First-principles data

Calculations on PdAu₆Ga (I4/mmm, #139) with r2SCAN meta-GGA yield a bulk modulus of 149 GPa.
With MACE-MPA-0 (machine-learned potential), we obtain for V2CrIr2CuGa2 (P-4m2) a bulk modulus of 186 GPa.
With r2SCAN meta-GGA, we obtain for W₃Sn (Pm3̄n, #223) a bulk modulus of 261 GPa.
Calculations on PbTeS₄ (P2/m, #10) with r2SCAN+D3(BJ) yield a bulk modulus of 32 GPa.
With MACE-MPA-0 (machine-learned potential), we obtain for Co2NiAl4 (R-3m) a bulk modulus of 152 GPa.
Calculations on AuAg₄ (I4/mmm, #139) with r2SCAN meta-GGA yield a bulk modulus of 113 GPa.
Calculations on ZrV₂S (Cmcm, #63) (in the ZrTi₂S lattice) with HSE06 hybrid DFT yield a bulk modulus of 110 GPa.
Calculations on HfMnAg (I4mm, #107) with MACE-MPA-0 (machine-learned potential) (remark: doubtful: it relaxed to a cell whose proportions differ from the given one's by over 8%) yield a bulk modulus of 99 GPa.
With DFT (PBEsol), we obtain for KCuH₃ (P6₃/mmc, #194) a bulk modulus of 30 GPa.
Calculations on KSnBi (P6₃mc, #186) with DFT-LDA yield a bulk modulus of 24 GPa.
With PET-OMat-S (machine-learned potential), we obtain for TaPd₈ (I4/mmm, #139) a bulk modulus of 174 GPa.
With DFT (PBEsol), we obtain for BaNi₂Ga₅ (Immm, #71) a bulk modulus of 74 GPa.
With DFT (PBEsol), we obtain for Sc₂AlSb (Cmcm, #63) a bulk modulus of 69 GPa.
Calculations on CrTa₂CN₂ (I4/mmm, #139) with DFT (PBEsol) yield a bulk modulus of 280 GPa.
Calculations on CoMn (Pnma, #62) with r2SCAN meta-GGA yield a bulk modulus of 308 GPa.
Calculations on TaRh₂Al₅ (I4/mmm, #139) with r2SCAN meta-GGA yield a bulk modulus of 163 GPa.